ZnPdF6 (R-3), In on Zn's site | r²SCAN with HSE06 band edges (remark: further charges may be stable) | zero-phonon line for hole capture in charge state 0 2.43 eV | Franck–Condon relaxation energy on hole trapping by the 0 charge state 0.86 eV | mean energy of the phonons coupled to hole capture by a centre of charge 0 52 meV | lower-bound Huang-Rhys factor for capture of a hole by the defect with charge 0 16.4 | classical barrier for nonradiative hole capture in charge state 0 0.73 eV | emission maximum assuming radiative hole capture by a center of charge 0 1.58 eV
Nb2Cr2C3 (C2/m), (31-1) slab, terminated by Cr over Nb2C3 | DFT (r2SCAN) | surface relaxation Δz of the outer Cr atoms (relative to the slab center, outward positive) -0.18 Å